Calculations on the (110) face of cesium calcium bromide [Cmcm, #63] (film thickness 12.4 Å) with LDA (remark: doubtful: it includes the strain energy of another functional's geometry) yield a surface energy of 0.31 J m-2. With r²SCAN, we obtain for the (10-10) face of Cs3K2AgSb2 [R-3m, #166] (film thickness 8.9 Å) a surface energy of 0.37 J m-2.